According to DFT-LDA, a nanosheet of BiI2S2Sb in Pmn21 (1-layer slab) has an electron affinity of 4.10 eV.
According to GGA-PBEsol, the Cd3HgS5Zn (11-20) surface in R3m (film 6.1 angstroms in thickness) has an electron affinity of 4.23 eV.
According to r²SCAN, the F4MgMn (010) surface in C2/c (film 10.8 angstroms in thickness) has an electron affinity of 2.83 eV.
At the HISS level, the (010) surface of Cs2BaSn2S4 in C2/m (4.1 Å film) shows an electron affinity of 2.39 eV.
At the r2SCAN+D3(BJ) level, a sheet of GaGeSe in R-3m (1 layer) shows an electron affinity of 4.09 eV.
According to DFT-LDA, the AgScSeSrTe2 (110) surface in Cmcm (film 8.1 angstroms in thickness) has an electron affinity of 3.90 eV.
According to optPBE-vdW, a sheet of Hf3PtS8 has an electron affinity of 5.16 eV.
According to r2SCAN+rVV10, the (11-20) surface of MgCdZn2Te4 in P3m1 (8.8 Å film) has an electron affinity of 3.26 eV.
At the HSE06@PBE level, the BeHgMgS3 (11-20) surface in P3m1 (film 5.8 angstroms in thickness) shows an electron affinity of 3.41 eV.
According to HSEsol, a neutral S vacancy (next to 1 Hf and 2 Zr) in a sheet of HfZr2S3Se3 (27-atom cell) has an electron affinity of 4.75 eV.
At the r²SCAN level, the F6LiRbRh (11-20) surface in P312 (film 7.9 angstroms in thickness) shows an electron affinity of 6.95 eV.
At the HSE level, the F7RbTl2 (100) surface in Cmmm (film 10.3 angstroms in thickness) shows an electron affinity of 5.87 eV.